Computed values

Formula, Symmetry, Case, Method, Remark, WF [eV]
Fe2NiGa, I4/mmm, "(100) surface, 3.5 Å film", r²SCAN, -, 4.4
InAl8, I4/mmm, "(100) surface, 13.2 Å film", HSE, -, 4.2
tetragonal AuPt5(110), P4/mmm, slab thickness = 3.9 Å, GGA-PBEsol, -, 5.8
Ti4Fe5Ga, P4/mmm, "(110) surface, 8.2 Å film", r2SCAN+rVV10, doubtful, 4.6
Ba3Pd3Cu, -, "(001) film, about 15 Å thick (on the ordered crystal's own axes)", optB88-vdW, -, 1.8
orthorhombic BiIn2Sr(001), Pmmn, slab thickness = 15.2 Å, HSE, -, 3.4
orthorhombic IrScY(001), Pnma, slab thickness = 12.8 Å, HISS, -, 2.9
rhombohedral GaLaPd2(11-20), R-3m, slab thickness = 6.6 Å, r²SCAN, -, 3.5
Al2Au2Cu3, -, "(001) surface slab, about 13 Å thick, orientation given in the ordered crystal's axes, with silicon in place of the outermost aluminum", r²SCAN, -, 5.2
YPd2Ga, -, "(100) film, about 7 Å thick, with Al for the outermost Ga", BEEF-vdW, -, 4.5
tetragonal BaCa4Sr8(100), I4/m, slab thickness = 7.4 Å, HSE, -, 2.6
LaBi3, I4/mmm, "(100) surface, 9.4 Å film", r²SCAN, -, 3.7
orthorhombic ordered W0.5Mo0.5(010), Cmme, slab thickness = 6.7 Å, GGA-PBEsol, -, 4.8
Ba4Mg3Ag, P4/mmm, "(110) surface, 14.8 Å film", r²SCAN, -, 2.5
monoclinic P4V(001), C2/c, slab thickness = 5.4 Å, GGA-PBEsol, -, 5.1
Nb2IrAl3, P63/mmc, "(10-10) surface, 4.5 Å film", r²SCAN, -, 3.8
monoclinic Ag2GeSr2(010), C2/c, slab thickness = 6.0 Å, r²SCAN, -, 2.8
hexagonal CoNi3(11-20), P-6m2, slab thickness = 4.9 Å, HSEsol, "doubtful: the cells may be in different spin or electronic states, so their differences needn't come from the stated change", 4.4
orthorhombic NbPdSi(010), Pnma, slab thickness = 9.4 Å, optB88-vdW, -, 4.6
Au2Cu, I4/mmm, "(001) surface, 22.9 Å film", HSEsol+SOC, "doubtful: the k-mesh, or the interpolation on it, may be too coarse", 5.1
tetragonal CaLa4Y(101), P4/mmm, slab thickness = 10.7 Å, HSE, -, 2.8
tetragonal GaPt3(101), I4/mcm, slab thickness = 6.7 Å, HSE, "doubtful: the cells may differ in a second way, such as a distortion that only some of them made, so their differences needn't come from the stated change", 5.2
Hf3RhPd2Al3, -, "(10-10) film, about 12 Å thick (on the ordered crystal's own axes)", GGA-PBEsol, -, 4.0
hexagonal Al2HfPd4Ti(11-20), P-6m2, slab thickness = 8.4 Å, HSE, -, 4.4
tetragonal InLa2Zn(110), P4/mmm, slab thickness = 13.3 Å, GGA-PBEsol, -, 3.2
Mg4Pd5Au, P4/mmm, "(110) surface, 6.8 Å film", HSE, -, 4.3
tetragonal Au3TiZn2(110), P4/mmm, slab thickness = 10.8 Å, HSE, -, 4.5
tetragonal RhRu4Sc5(110), P4/mmm, slab thickness = 9.0 Å, HISS, -, 3.9
HfAgGe2, P4/nmm, "(100) surface, 5.8 Å film", TASK, -, 4.1
tetragonal Pt2Ta(001), I4/mmm, slab thickness = 8.4 Å, LDA, -, 5.6
tetragonal Co3TaTi2(101), P4/mmm, slab thickness = 8.2 Å, r²SCAN, -, 3.8
tetragonal PtRh4(110), I4/m, slab thickness = 8.5 Å, HSE, -, 4.7